Calculated properties

DFT (PBE) gives NiSi in P6_3/mmc, No. 194 (wurtzite input cell) (remark: doubtful: it includes the strain energy of another functional's geometry) a total energy with respect to the P213 structure of 376.0 meV/atom.